{"compound": "Nb2CuCS2", "space_group": "P3m1", "system": "neutral S interstitial, 24-atom cell, from the pure elements", "method": "MACE-MPA-0 (machine-learned potential)", "energy of formation [eV]": 2.4}
{"compound": "CaMgIn", "space_group": "I4/mmm, #139", "system": "neutral In-site vacancy, relative to the pure elements, supercell of 30 atoms", "method": "DFT-LDA", "remark": "doubtful: it includes the strain energy of another functional's geometry", "energy of formation [eV]": 1.2}
{"compound": "WOI3", "space_group": "P42/mnm, #136", "system": "neutral interstitial Cu atom, relative to the pure elements, supercell of 40 atoms", "method": "rVV10", "remark": "doubtful: the cells may be in different spin or electronic states, so their differences needn't come from the stated change", "energy of formation [eV]": 0.0}
{"compound": "Ca2Zn3Ga4Si", "space_group": "P-4m2, #115", "system": "neutral Zn-site vacancy (5-fold site), relative to the pure elements, supercell of 30 atoms", "method": "r²SCAN+SOC", "remark": "doubtful: it includes the strain energy of another functional's geometry", "energy of formation [eV]": 0.9}
{"compound": "HfTi3C2", "space_group": "P63/mmc", "system": "neutral Hf vacancy, 48-atom cell, from the pure elements", "method": "r²SCAN+SOC", "remark": "doubtful: it includes the strain energy of another functional's geometry", "energy of formation [eV]": 2.6}
{"compound": "Mg10LaPd2", "space_group": "P-1, #2", "system": "neutral Mg on the Pd site, relative to the pure elements, supercell of 26 atoms", "method": "HSE", "remark": "doubtful: it includes the strain energy of another functional's geometry", "energy of formation [eV]": 1.7}
{"compound": "Ca4Bi2O", "space_group": "I4/mmm", "system": "neutral Ca vacancy (14-fold site), 35-atom cell, from the pure elements", "method": "AM05", "remark": "doubtful: it includes the strain energy of another functional's geometry", "energy of formation [eV]": 3.3}
{"compound": "Cs4CaF5", "space_group": "I4/m, #87", "system": "neutral F-site vacancy (next to 2 Ca), relative to the pure elements, supercell of 30 atoms", "method": "r²SCAN", "energy of formation [eV]": 7.1}
{"compound": "NbWS4", "space_group": "R3m, #160", "system": "neutral S-site vacancy (site 7 of 8), relative to the pure elements, supercell of 36 atoms", "method": "r²SCAN", "remark": "doubtful: it includes the strain energy of another functional's geometry", "energy of formation [eV]": 3.6}
{"compound": "Zr3InB", "space_group": "Pm-3m, #221", "system": "neutral Zr-site vacancy, relative to the pure elements, supercell of 35 atoms", "method": "BEEF-vdW", "remark": "doubtful: it includes the strain energy of another functional's geometry", "energy of formation [eV]": 3.3}
{"compound": "Nb5Au2", "space_group": "I4/mmm", "system": "neutral Nb vacancy (next to 14 Nb), 35-atom cell, Nb-rich", "method": "r²SCAN", "energy of formation [eV]": 4.0}
{"compound": "ordered Sn0.1875Ge0.75Si0.0625", "space_group": "P3m1, #156", "system": "neutral interstitial F atom, relative to the pure elements, supercell of 48 atoms", "method": "vdW-DF-cx", "remark": "doubtful: it includes the strain energy of another functional's geometry", "energy of formation [eV]": -2.7}
{"compound": "In7As2Sb5", "space_group": "P1, #1", "system": "neutral As on the Sb site (site 3 of 5), relative to the pure elements, supercell of 42 atoms", "method": "GGA-PBEsol", "energy of formation [eV]": -0.2}
{"compound": "ordered Ta0.6Nb0.4", "space_group": "I4/mmm, #139", "system": "neutral Nb on the Ta site (next to 8 Nb), supercell size: 25 atoms, chemical potential limit: Nb-rich", "method": "GAM", "remark": "doubtful: it includes the strain energy of another functional's geometry", "energy of formation [eV]": 0.0}
{"compound": "Al8PAs5Sb2", "space_group": "Cm, #8", "system": "neutral Al-site vacancy (site 4 of 8), relative to the pure elements, supercell of 32 atoms", "method": "HSE", "remark": "doubtful: it includes the strain energy of another functional's geometry", "energy of formation [eV]": 3.9}
{"compound": "ZrPd3Ge3Si", "space_group": "Pm, #6", "system": "neutral Zr-site vacancy, relative to the pure elements, supercell of 32 atoms", "method": "r²SCAN", "energy of formation [eV]": 2.1}